Simulation summary

A neutral Si-on-Mg antisite (Si_{Mg}) in AgLaMgSi2 (I-4m2, No. 119) (25-atom cell) was studied in r2SCAN meta-GGA, where its density of states N(E) averaged over approximately EF ± 0.4 eV equals 0.394 states/eV per atom.
MnHfO4(010) (P2/c, No. 13) (5.1 Å film) was studied in HSE06 hybrid DFT (remark: not the ground state), where its maximum site-projected spin moment equals 2.590 μB.
ordered Rb2S0.5Se0.5(101) (P4/mmm, No. 123) (18.0 Å film) was studied in HSE06 hybrid DFT, where its VBM depth below vacuum equals 3.47 eV.
Au2Ag4Pd3Mn2 (C2/m, No. 12) was studied in OFR2, where its magnetic moment per atom equals 0.79 Bohr magnetons per atom.